Task: estimate the r²SCAN+SOC result for Hf3Zr2N5 (space group R-3m) (remark: doubtful: it includes the strain energy of another functional's geometry).
Answer: formation energy -1.91 eV per atom